Calculated properties

PBE+D4 predicts that Ga3Al2Sb5 (R3m) has a calculated direct band gap of 0.417 eV. Experimentally, Al0.4Ga0.6Sb (alloy, F-43m) has a band gap of 1.16 eV (300 K, cast ingot, p-type 8.6e17 to 2.8e18 cm-3, optical).

DFT (LDA) gives CuAu-ordered AlGaN2 (P-4m2) (+2% biaxial strain in the (001) plane, other dimensions held) a calculated direct band gap of 2.687 eV.